{"compound": "(111) slab in vacuum with 5 cation layers cleaved from bulk cubic HfO₂ (space group P4̄3m)", "system": "at -3% biaxial strain, bare, held to its symmetry", "method": "r²SCAN on r²SCAN+rVV10 geometries", "remark": "not checked against measurements; keeps its phase only while its symmetry is held", "surface energy (mean of both faces, relative to the equally strained crystal) [J/m²]": 0.95, "energy relative to the bulk monoclinic (P21/c) phase without strain [meV per cation]": 476.9, "vacuum level at the polarization's positive face minus that at its negative face [eV]": -0.58}
{"compound": "unsupported 8-cation-layer Hf₀.₅Zr₀.₅O₂ (112) slab cleaved from the tetragonal P42/nmc phase", "system": "indexing cell: 3.6 × 3.6 × 5.2 Å, cation order: alternating Hf/Zr planes, NH₃ coverage: 3 per 37 Å² cell on each face", "method": "r²SCAN+rVV10", "remark": "not checked against measurements; it may have no barrier to the lower form; only metastable", "surface energy (mean of both faces, relative to the crystal and free NH3 at 0 K) [J/m²]": 0.49, "energy relative to the bulk monoclinic (P21/c) phase and free NH3 at 0 K [meV per cation]": 235.1, "energy above the lowest structure found for this film [meV per cation]": 93}
{"compound": "slab model of the orthorhombic Pbcn ZrO₂ (010) surface (free-standing, 5 cation layers)", "system": "indices in the a, b, c = 5.0, 5.6, 5.2 Å setting, adsorbate-free", "method": "r²SCAN on r²SCAN+rVV10 geometries", "remark": "not checked against measurements; the Pbcn crystal isn't quite a minimum; it may have no barrier to the lower form; only metastable", "surface energy (mean of both faces) [J/m²]": 2.59, "energy relative to the bulk monoclinic (P21/c) phase [meV per cation]": 969.4, "magnitude of the difference between its faces' vacuum levels [eV]": 0.03}